Calculated properties

Pb2SnSe3 (space group Cmcm, orthorhombic) by DFT (r2SCAN) (remark: doubtful: it includes the strain energy of another functional's geometry) => relative energy vs. P2/m ordering 1.035 meV/atom
WMo3 (space group C2/m, monoclinic), Immm ordering by TPSS (remark: doubtful: it includes the strain energy of another functional's geometry) => relative energy vs. P2/m ordering -0.816 meV/atom
W3Mo (space group C2/m, monoclinic), R-3m ordering by SCAN (remark: doubtful: it includes the strain energy of another functional's geometry) => relative energy vs. P2/m ordering -0.359 meV/atom
Sc3InN4 (space group Cmmm) by PET-OMat-S+D3(BJ) (machine-learned potential) => relative energy vs. P2/m ordering -0.785 meV/atom
TaNbO5 (space group P21/m) by AM05 (remark: doubtful: it includes the strain energy of another functional's geometry) => relative energy vs. P2/m ordering 0.275 meV/atom
Hf2ZrC3 (space group C2/m, monoclinic) by MACE-MPA-0 (machine-learned potential) => relative energy vs. P2/m ordering -1.506 meV/atom
YSc2N3 (space group P21/m, monoclinic) by DFT-LDA (remark: doubtful: it includes the strain energy of another functional's geometry) => relative energy vs. P2/m ordering -18.52 meV/atom
SnSi3O8 (space group P2/m), Pm order by SevenNet-0+D3(BJ) (machine-learned potential) => relative energy vs. P2/m ordering 0.000 meV/atom
Sn2GeSiO8 (space group Pm, monoclinic) by hybrid DFT (HSE06) (remark: doubtful: it includes the strain energy of another functional's geometry) => relative energy vs. P2/m ordering 3.750 meV/atom
Sn2S3Se (space group P21/m, monoclinic) by LDA+SOC (remark: doubtful: it includes the strain energy of another functional's geometry) => relative energy vs. P2/m ordering -1.328 meV/atom
ScInN2 (space group P4/mmm, tetragonal) by DFT-LDA (remark: doubtful: it includes the strain energy of another functional's geometry) => relative energy vs. P2/m ordering 27.94 meV/atom
TaNbW2 (space group C2/m, monoclinic), 44% unlike-species pairs, C2/m ordering by revPBE (remark: doubtful: it includes the strain energy of another functional's geometry) => relative energy vs. P2/m ordering -3.970 meV/atom
Ta3NbC2 (space group P21/m, monoclinic) by SCAN (remark: doubtful: it includes the strain energy of another functional's geometry) => relative energy vs. P2/m ordering -0.168 meV/atom
EuSrO2 (space group Pm, monoclinic) by DFT (r2SCAN) (remark: doubtful: it includes the strain energy of another functional's geometry) => relative energy vs. P2/m ordering -2.915 meV/atom
SnGeTe2 (space group Pm, monoclinic) by SevenNet-l3i5 (machine-learned potential) => relative energy vs. P2/m ordering -11.62 meV/atom
Ge3SiO8 (space group Cc, monoclinic) by MS2 (remark: doubtful: it includes the strain energy of another functional's geometry) => relative energy vs. P2/m ordering -2.829 meV/atom
Sc2AlInN4 (space group Cmmm, orthorhombic) by rev-vdW-DF2 (remark: doubtful: it includes the strain energy of another functional's geometry) => relative energy vs. P2/m ordering -11.71 meV/atom
Pt3LiPd (space group P21/m, monoclinic) by SCAN (remark: doubtful: it includes the strain energy of another functional's geometry) => relative energy vs. P2/m ordering 23.50 meV/atom
NbW2Mo (space group Pm, monoclinic) by SCAN (remark: doubtful: it includes the strain energy of another functional's geometry) => relative energy vs. P2/m ordering -0.038 meV/atom
Hf2TaNbC4 (space group Imma, orthorhombic), 62% unlike-species pairs, Imma ordering by DFT (PBEsol) (remark: doubtful: it includes the strain energy of another functional's geometry) => relative energy vs. P2/m ordering 8.593 meV/atom
Pt2SSe3 (space group P21/m, monoclinic) by SevenNet-l3i5 (machine-learned potential) (remark: doubtful: it includes the strain energy of another functional's geometry) => relative energy vs. P2/m ordering -3.081 meV/atom
ZrPtS4 (space group C2/m, monoclinic) by r2SCAN+SOC (remark: doubtful: it includes the strain energy of another functional's geometry) => relative energy vs. P2/m ordering -26.30 meV/atom
Y2GaAlN4 (space group Imma), Imma order with 46% unlike pairs by DFT (PBEsol) => relative energy vs. P2/m ordering 8.237 meV/atom
Hf2TiNbN4 (space group Imma, orthorhombic), 62% unlike-species pairs, Imma ordering by TPSS (remark: doubtful: it includes the strain energy of another functional's geometry) => relative energy vs. P2/m ordering 14.90 meV/atom